First-principles data

Compound & System & Functional & Remark & Mean Br-Cu ICOHP (added Br bonded to 2 Cu, with at least one of those over 0.6 Å above it) [eV] & Mean Br-Cu bond order ICOBI (added Br bonded to 2 Cu, with at least one of those over 0.6 Å above it) \\
\hline
clean (111) surface of Cu₂O following HBr adsorption to a coverage of 9.7 molecules/nm² & surface area of 1.24 nm² per cell & r2SCAN+rVV10 & a rebuilt layer, which a real surface needn't reach; from a provisional projection & -1.75 & 0.28 \\